With detailed balance with unit sticking on optB88-vdW//rev-vdW-DF2, we obtain for NiCp(NO) adsorbed on Al-terminated Ni2Al3(10-11) (remark: the same calculation in rev-vdW-DF2 missed its lab check on binding energies; some starts fell apart, so it may be short-lived) a log10 of the rate constant for desorption in s⁻¹ at 200 °C of -19.4, a log10 of the rate constant for desorption in s⁻¹ at 300 °C of -13.0 and a log10 of the rate constant for desorption in s⁻¹ at 400 °C of -8.6.